Calculated properties

[r2SCAN] hexagonal NbSi₂ in #180, Ga diffusing by the vacancy mechanism, Si-site substitutional–vacancy pair, vacancy also on the Si site (remark: this method missed its lab check): activation energy of diffusion at a fixed vacancy concentration = 0.70 eV
[optB86b-vdW on r2SCAN geometries] cubic NiSi₂ in #225, Be diffusing by the vacancy mechanism, Si-site substitutional–vacancy pair, vacancy also on the Si site (remark: the same calculation in r2SCAN missed its lab check; an upper bound): activation energy of diffusion at a fixed vacancy concentration = 1.50 eV
[r2SCAN] cubic TiRu in #221, Ag diffusing by the vacancy mechanism, Ru-site substitutional–vacancy pair, vacancy also on the Ru site (remark: this method missed its lab check; an upper bound): activation energy of diffusion at a fixed vacancy concentration = 3.90 eV
[optB86b-vdW on r2SCAN geometries] hexagonal NbN in #187, Fe diffusing by the vacancy mechanism, N-site substitutional–vacancy pair, vacancy also on the N site (remark: the same calculation in r2SCAN missed its lab check): activation energy of diffusion at a fixed vacancy concentration = 1.27 eV